Calculated properties

crystal; space group; functional; remark; result
InZn2PN4; I-4; TASK; doubtful; hole mass (harmonic mean over directions) 0.984 m_e
Bi4Mg5Sr; P-3m1; r²SCAN+rVV10; -; hole mass (harmonic mean over directions) 0.106 m_e
PdCsCl3; C2/m; PBEsol; -; "hole mass (harmonic mean over directions) 2.750 m_e; shear modulus (Hill average) 3.06 GPa; Young's modulus (Hill average) 8.25 GPa; Poisson's ratio (Hill average) 0.345; longitudinal speed of sound in a polycrystal 1.905 km/s"
GaIn5Se6; Cm; rVV10; -; "hole mass (harmonic mean over directions) 0.264 m_e; shear modulus (Hill average) 14.05 GPa; Young's modulus (Hill average) 35.95 GPa; highest zone-centre vibration of the computed cell 237.5 cm⁻¹; energy of mixing from GaSe and InSe in the C2/m structure 5.013 meV/atom; Poisson's ratio (Hill average) 0.280"
SnCdBr6; R-3; BEEF-vdW; -; "hole mass (harmonic mean over directions) 0.846 m_e; shear modulus (Hill average) 9.48 GPa; Young's modulus (Hill average) 24.36 GPa; elastic constant C11 28.58 GPa; elastic constant C12 10.68 GPa"
Sr3SeTe2; P-3m1; r²SCAN; -; hole mass (harmonic mean over directions) 0.429 m_e
NbK2SbO6; Fm-3m; PBEsol; doubtful; hole mass (harmonic mean over directions) 1.333 m_e
InHgCsF6; P312; MS-B86bl; doubtful; hole mass (harmonic mean over directions) 8.063 m_e
TaTl3Te4; I-43m; LDA; doubtful; hole mass (harmonic mean over directions) 0.473 m_e
Pb4SrSe4S; Immm; PBEsol; -; "hole mass (harmonic mean over directions) 0.163 m_e; shear modulus (Hill average) 28.46 GPa; Young's modulus (Hill average) 72.47 GPa; highest zone-centre vibration of the computed cell 187.2 cm⁻¹; energy of mixing from SrPb4Se5 and SrPb4S5 in the Immm structure 1.538 meV/atom; Poisson's ratio (Hill average) 0.273"
KCs3H4; Cmmm; PBEsol; doubtful; hole mass (harmonic mean over directions) 0.649 m_e
Na3Fr2I3Cl2; Cm; HSE06; doubtful; hole mass (harmonic mean over directions) 2.075 m_e
Na2Ca2SeTeF2; P4mm; PBEsol; doubtful; hole mass (harmonic mean over directions) 0.652 m_e
LiAlTe2; P-3m1; LDA (VWN); -; hole mass (harmonic mean over directions) 0.344 m_e
Lu3NbO7; Cmcm; PBEsol; -; "hole mass (harmonic mean over directions) 3.413 m_e; shear modulus (Hill average) 89.55 GPa; Young's modulus (Hill average) 225.6 GPa; Poisson's ratio (Hill average) 0.260; longitudinal speed of sound in a polycrystal 5.553 km/s"
Ge2BiSbTe5; Cm; MGGAC; doubtful: the gap is so narrow that the bands may be inverted; hole mass (harmonic mean over directions) 0.144 m_e
AgCd2GaS4; I-42m; PBEsol; -; "hole mass (harmonic mean over directions) 0.382 m_e; shear modulus (Hill average) 19.41 GPa; Young's modulus (Hill average) 53.05 GPa; elastic constant C11 82.78 GPa; elastic constant C12 59.42 GPa"
Al2S2Te; I41md; r²SCAN; -; "hole mass (harmonic mean over directions) 1.764 m_e; highest zone-centre vibration of the computed cell 478.7 cm⁻¹"
Li3AuSe2; R-3c; MS-B86bl; -; hole mass (harmonic mean over directions) 0.680 m_e
ScLiBr4; P2/m; TASK; doubtful; hole mass (harmonic mean over directions) 1.544 m_e
PdYLiSi; F-43m; r²SCAN; -; hole mass (harmonic mean over directions) 0.240 m_e
Al2CaSe4; I-42m; r²SCAN; -; hole mass (harmonic mean over directions) 1.168 m_e
ZrAg3NaS4; P-43m; r²SCAN; -; hole mass (harmonic mean over directions) 0.773 m_e
LiRuF6; P312; r²SCAN-L; doubtful; hole mass (harmonic mean over directions) 4.988 m_e